First-principles data

With r2SCAN+rVV10, we obtain for the band of the C-H stretch of CH bonded to two C (5 modes per cell) at the reacting site after the step Si-H* + SiPh(OMe)3 → Si-SiPh(OMe)2* + MeOH on H–Si(100)(2×1) with one Si–H bond per dimer atom (supercell cross-section 1.2 nm²) (remark: not checked against measurements; the product may have lower forms) an absolute IR intensity A per cell (E-field perpendicular to the surface) of 8.0 km/mol.
With LDA on r2SCAN+rVV10 geometries, we obtain for a shorted capacitor of tetragonal (P4mm) BaTiO3 (001) on SrO-ended SrRuO3(001) and under Au(001) (17 cation planes thick, ending in TiO2, cubic perovskite SrRuO3 and fcc Au strained to fit the film, abrupt single-domain model, polarized away from the top interface, reached by spontaneous reversal from the opposite polarity) (remark: the same calculation in HSE06 missed its lab check; sensitive to the k-mesh; a band edge is near the Fermi level in r2SCAN+rVV10, so carriers may spill into the film) a Φ$_n$ (P pointing away from the interface) of 0.04 eV, a φ$_{Bn}$ at the interface where P points from the film into the electrode of -0.02 eV, a p-type Schottky barrier with polarisation pointing away from the interface of 1.73 eV and a hole injection barrier at the electrode to which the polarization points of 1.80 eV.
Calculations on an ordered monolayer of the phosphonic acid C12H24F3O3P (R-PO(OH)2 → RPO3H* + ½ H2, R = 12,12,12-trifluorododecyl) on clean Ir(111) (packing density 3.14 molecules/nm², 1 per supercell) with optB88-vdW on rev-vdW-DF2 geometries (remark: not checked against measurements; noisy by about 0.05 eV) yield a work function of the bare surface of 5.78 eV.
Calculations on Ge(100)-(2×1) surface with every dimer terminated by one H per atom, loaded with 4.7 HCl/nm² (1.28 nm^2 surface supercell) with r2SCAN+rVV10 (remark: a rebuilt layer, which a real surface needn't reach; from a provisional projection) yield an average ICOHP of the intact Ge–Ge back bonds before surface modification, for a lifted surface Ge that binds 2 added Cl of -4.79 eV and an average ICOHP of the intact back bonds to Ge after modification, for a lifted surface Ge atom bonded to 2 added Cl of -5.48 eV.
Calculations on a Zn atom (bonded to 5 O at 1.92 to 2.17 Å) in amorphous oxide with a metal composition of In:Ga:Zn = 2:3:1 (sample 5, generated by quenching, no defect introduced) with HSE06 on r2SCAN geometries (remark: such values missed their lab check; a learned potential made the glass) yield a ⁶⁷Zn NQCC (C_Q) of -10.8 MHz.
Calculations on a Zn atom (bonded to 4 O; 3.10 Å from the defect) at interstitial H (charge +1; as a hydroxyl; nearest metals Ga at 2.4 Å, Ga at 2.5 Å, Zn at 2.8 Å, Zn at 2.8 Å and Ga at 3.0 Å) in non-crystalline Ga-Zn oxide of metal composition Ga:Zn = 1:1 with HSE06 on r2SCAN geometries (remark: such values missed their lab check; a learned potential made the glass) yield a ⁶⁷Zn NQCC (C_Q) of 6.0 MHz.
Calculations on a free-standing (101)-oriented anatase TiO$_2$ film (I41/amd, 6 cation layers thick) (bare 2×1 supercell of 39 Å² with 1 Al substituting for Ti and 1 interstitial H, dopants in the surface cation layer) with r2SCAN+rVV10 (remark: not checked against measurements; the k-mesh can miss a band edge) yield a dopant-side surface ionization potential of 7.14 eV, an ionization energy at the surface far from the dopants of 7.70 eV, an E$_{vac}$ − E$_{CBM}$ at the surface near the dopants of 4.52 eV, an electron affinity χ on the far side of the film of 5.08 eV and a calculated electronic band gap (counting any surface states) of 2.62 eV.
Calculations on Ga on Mg's site next to Li on Mg's site in MgO (space group Fm-3m) (charge -1, spin 1/2, about C2v symmetry) with DD-PBE0 on HSE06 geometries (remark: this charge is never the stable one) yield a total spin population on the Ga atoms of 0.41 electrons, a total spin population on the Li atoms of 0.00 electrons, a total spin population on the Mg atoms of 0.08 electrons and a total spin population on the O atoms of 0.51 electrons.
Calculations on interstitial H near the interface of Al2SiO5 on GaN(0001) (3.9 Å into the GaN from interface 1, the Ga face, (0001), of GaN against Al2SiO5, bonded to 1 N at charge +1, bonded to 3 Ga at charge -1) with HSE (remark: one site in one model; its depth differs with its charge) yield a spin-only total magnetic moment of the supercell, charge state -1 of 0.00 Bohr magnetons, a minimum bond length at the H atom (H–Ga bond), charge state -1 of 1.739 angstrom and an IAO-based partial atomic charge on H at total charge -1 of -0.24 e.
Calculations on a Ga atom (bonded to 4 O; 3.17 Å from the defect) at interstitial H (charge +1; as a hydroxyl; nearest metals Ga at 2.4 Å, In at 2.6 Å, Ga at 2.7 Å, Zn at 2.9 Å and Ga at 3.2 Å) in amorphous oxide with a metal composition of In:Ga:Zn = 1:3:2 with HSE06 on r2SCAN geometries (remark: such values missed their lab check; a learned potential made the glass; the sign means little, as η is near 1) yield a quadrupole interaction constant C_Q of the ⁷¹Ga nucleus of -15.4 MHz.
Calculations on interstitial O near the interface of amorphous HfO2 on amorphous In2O3 (2.4 Å into the amorphous HfO2 from interface 1, bonded to 1 Hf + 2 O at charge +2, bonded to 2 Hf + 2 In at charge -2, Fermi level at the VBM of amorphous In2O3, against O2 molecules) with HISS (remark: one site in one model; the defect moves or rebonds away from this site; not checked against measurements) yield a defect formation energy in charge state +1 of -0.82 eV, a defect formation energy in charge state 0 of 0.27 eV, a defect formation energy in charge state -1 of 2.91 eV and a defect formation energy in charge state -2 of 4.25 eV.
With harmonic transition-state theory on rev-vdW-DF2, we obtain for the loss of one F atom from adsorbed RuOF$_4$ to the Ru(0001) surface, leaving RuOF$_3$* and F*, at a hydrogen precoverage of 11.8 atoms per nm² (cell cross-section 1.02 nm^2) (remark: this method missed its lab check on clean surfaces' barriers; may be too fast, as any rise to the separated fragments isn't counted) a log10 of the forward rate constant in s⁻¹ at 200 °C of 12.2, a log10 of the forward rate constant in s⁻¹ at 300 °C of 12.3, a log10 of the forward rate constant in s⁻¹ at 400 °C of 12.5 and a log10 of the reactive sticking probability at 300 °C, assuming no blocking by the layer of 0.0.